At the DFT-LDA level, Cu2AlBSe4 [I-4, no. 82] shows a volume of 18.3 Å³ per atom.

At the GGA-PBEsol level, ZrV2Al2 [P4/mbm] shows an elastic constant C33 of 175.7 GPa, an elastic constant C44 of 99.42 GPa, a Poisson's ratio (Hill average) of 0.292, a longitudinal speed of sound in a polycrystal of 6.621 km/s, a transverse speed of sound in a polycrystal of 3.585 km/s and an elastic Debye temperature of 474.2 K.